Simulation summary

- CrCo3Tl2Se4 (P-4m2): rev-vdW-DF2 (remark: doubtful) calculated band gap Eg 0.0 eV
- ScInN2 (P4/mmm), -0.5% uniaxial strain along [110]: r2SCAN meta-GGA avg. transverse strain εT 0.145 %
- anatase TiO₂, +2% biaxial strain in the (001) plane: GFN1-xTB (tight binding) lowest zone-centre optic mode frequency (negative when imaginary) -98.09 cm⁻¹
- ordered GaP₀.₂As₀.₈ (R3m): SevenNet-l3i5 (machine-learned potential) (remark: without LO-TO splitting) highest phonon wavenumber at q = 0 (without LO–TO splitting) 332 cm⁻¹
- HgTe (F4̄3m), -1.6% uniaxial strain along [110]: DFT (PBE) strain energy 1.025 meV per atom, stress along the uniaxial loading direction (positive for tension) -0.571 GPa
- Ni2Cd6Zn5 (I-43m): DFT (PBE) maximum site-projected spin moment 0.000 μB
- BiLa₂FeO₆ (R3̄), +1.6% uniaxial strain along [1-100]: r2SCAN meta-GGA maximum site-projected spin moment 4.089 μB, strain energy 1.579 meV per atom, stress along the uniaxial loading direction (positive for tension) 2.180 GPa
- NbIr₂RuO₈ (Cmm2): DFT (PBE) E_f -1.3 eV per atom